Calculations on Li2PtTeSe5 [P21/c, no. 14] (ISPIN = 1) with r2SCAN yield an average volume per atom of 21.8 Å³ per atom.
Calculations on Cu3AsP [R-3m, no. 166] with r2SCAN+rVV10 yield a formation energy from the elements of -0.01 eV atom⁻¹.
With r2SCAN, we obtain for BaAlSn3 [P3, no. 143] an average volume per atom of 32.2 Å³ per atom.
With PBEsol, we obtain for NiPd2Cd [P4/mmm, no. 123] a K_0 of 167 GPa.
With r2SCAN+U, we obtain for Al4Mo6O15 [P1, no. 1] a modulus of rigidity of 66 GPa and an elastic modulus (E) of 176 GPa.
With r2SCAN, we obtain for the (100) surface of Li3GeS2 [P2/m] a surface energy per unit area of 0.49 J/m2.
With r2SCAN+U, we obtain for CuMn2O4 [Imma, no. 74] a formation energy from the elements of -1.65 eV atom⁻¹.
With r2SCAN+rVV10, we obtain for Si2Se3 [R-3c, no. 167] a crystal density of 3.71 g/cm3, a ΔE vs. competing phases of 21 meV per atom and a cohesive energy E_c of 3.98 eV atom⁻¹.
With r2SCAN+U+rVV10, we obtain for BaFe2O3(OH)2·9H2O [P-1] a K_0 of 28 GPa.
With r2SCAN, we obtain for Pd2C [Pnnm, no. 58] a total magnetic moment per atom of 0.00 μB/atom.
Calculations on MoC [Amm2, no. 38] with r2SCAN yield a formation energy from the elements of -0.14 eV atom⁻¹. Experimentally, MoC (phase not stated) has a formation enthalpy of -2 kcal/mol (298 K).
Calculations on BaMo2O6 [P212121, no. 19] with r2SCAN yield an average volume per atom of 13.9 Å³ per atom.
Calculations on BaHgO2 [I4/mcm, no. 140] with HSE06 yield a computed minimum vertical gap between the valence and conduction bands of 3.27 eV.
With r2SCAN, we obtain for NiAlGe2 [P-3m1, no. 164] a crystal density of 5.49 g/cm3, a ΔE vs. competing phases of 38 meV per atom, a cohesive energy E_c of 4.30 eV atom⁻¹ and a DOS at E_F of 0.21 per eV per atom.
Calculations on Zn2Be2Se3S [C2, no. 5] with r2SCAN yield a K_0 of 76 GPa.
Calculations on NbVSiO5 [C2/c, no. 15] with r2SCAN+U yield a total magnetic moment per atom of 0.25 μB/atom.
With r2SCAN+rVV10, we obtain for Ni2MoS5 [P-6m2, no. 187] (remark: the magnetic order is undecided) a highest magnetic moment on any atom of 0.41 Bohr magnetons, a volume magnetization μ_0M of 0.09 T, a magnitude of the spin polarisation P at the Fermi energy of 1 % and a magnetic energy difference ΔE = E_other − E_FM (lowest-energy other order) of 0.0 meV per magnetic atom.
Calculations on NaIn2Bi [Pmma, no. 51] with r2SCAN+rVV10 yield a total magnetic moment per atom of 0.00 μB/atom.
Calculations on BaFe8In4V2O24 [P-3m1] with r2SCAN+U yield a modulus of rigidity of 57 GPa and an elastic modulus (E) of 154 GPa.
Calculations on V5Ru2Pt3 [P2/m, no. 10] with r2SCAN yield a formation energy from the elements of -0.50 eV atom⁻¹.
With r2SCAN, we obtain for ZrCo3 [R-3m, no. 166] a highest magnetic moment on any atom of 1.67 Bohr magnetons, a volume magnetization μ_0M of 0.80 T, a magnitude of the spin polarisation P at the Fermi energy of 46 % and a magnetic energy difference ΔE = E_other − E_FM (lowest-energy other order) of 31 meV per magnetic atom.
With r2SCAN+rVV10, we obtain for Cu2P2O7 [P-1, no. 2] a K_0 of 79 GPa.
With r2SCAN, we obtain for Li3In2Se4F [P-421m, no. 113] an average volume per atom of 22.7 Å³ per atom.
With r2SCAN+rVV10, we obtain for Ta3SiBi2 [C2/m, no. 12] a crystal density of 12.52 g/cm3, a ΔE vs. competing phases of 115 meV per atom, a cohesive energy E_c of 6.03 eV atom⁻¹ and a DOS at E_F of 0.44 per eV per atom.
With r2SCAN, we obtain for LiMnP [P-62m, no. 189] a formation energy from the elements of -0.61 eV atom⁻¹.
Calculations on Sc6Si [P-1, no. 2] with r2SCAN yield an average volume per atom of 22.9 Å³ per atom.
Calculations on NiSO3·5H2O [P1, no. 1] with r2SCAN+rVV10 yield an average volume per atom of 8.1 Å³ per atom.
With r2SCAN+U+rVV10, we obtain for FeZrF7 [C2/m, no. 12] a highest magnetic moment on any atom of 4.10 Bohr magnetons, a volume magnetization μ_0M of 0.00 T and a magnetic energy difference ΔE = E_other − E_FM (lowest-energy other order) of -48 meV per magnetic atom.
Calculations on YCu5S4 [P21/c, no. 14] with r2SCAN+rVV10 yield a crystal density of 5.33 g/cm3, a ΔE vs. competing phases of 30 meV per atom and a cohesive energy E_c of 4.49 eV atom⁻¹.
With r2SCAN, we obtain for Mn4C [Pm-3m] a μ₀M (noncollinearity allowed) of 0.57 T and an E_FM − E_min (minimum over collinear and non-collinear orders) of 284 meV per magnetic atom.
With HSE06, we obtain for Mn2TcO6 [P-31m, no. 162] an average volume per atom of 9.5 Å³ per atom.
Calculations on Cu3InO3 [P-1, no. 2] with r2SCAN yield a formation energy from the elements of -0.88 eV atom⁻¹.